a-InGaZnO4 at a low density of 4.75 g/cm³, Zn atom (bonded to 4 O at 1.95 to 2.09 Å), defect-free, quenched sample 5 / HSE06 on r²SCAN geometries (remark: such values missed their lab check; a learned potential made the glass) / quadrupole coupling C_Q of ⁶⁷Zn 23.1 MHz